First-principles data

| crystal | space group | case | functional | remark | result |
|---|---|---|---|---|---|
| Ba6 Pd2 Zn1(11-20) surface | P-31m, no. 162 | t_film = 15.7 Å | HISS | - | mean density of states in a window of roughly ±0.2 eV centred on EF 0.597 states/eV per atom |
| Pt2 Ru1 Sc3(10-10) surface | P-3m1, no. 164 | t_film = 15.8 Å | r2SCAN+SOC | - | mean density of states in a window of roughly ±0.2 eV centred on EF 0.499 states/eV per atom |
| Au1 Ca2 Pt1 | P2_1/m, no. 11 | - | SCAN+rVV10 | - | mean density of states in a window of roughly ±0.2 eV centred on EF 0.326 states/eV per atom |
| DyCuSn | P63mc | - | DFT (PBEsol) | doubtful | mean density of states in a window of roughly ±0.2 eV centred on EF 2.628 states/eV per atom |
| MgNiSi | P4/nmm | (100) surface, 3.8 Å film | HSE06 hybrid DFT | - | mean density of states in a window of roughly ±0.2 eV centred on EF 0.471 states/eV per atom |
| Co3 Cu1 Ni3(0001) surface | P6_3/m, no. 176 | t_film = 10.0 Å | DFT (PBEsol) | - | mean density of states in a window of roughly ±0.2 eV centred on EF 1.224 states/eV per atom; near-EF spin polarization -74.50 %; largest local magnetic moment (spin contribution) 1.774 Bohr magnetons |
| Hf1 Pd2 Sr1(110) surface | P4/mmm, no. 123 | t_film = 9.6 Å | optB88-vdW | - | mean density of states in a window of roughly ±0.2 eV centred on EF 0.709 states/eV per atom |
| Au2 Co3 Ta2 | R-3m, no. 166 | - | r2SCAN meta-GGA | doubtful: a missing or small moment may come from starting with too little spin, or none | mean density of states in a window of roughly ±0.2 eV centred on EF 0.687 states/eV per atom |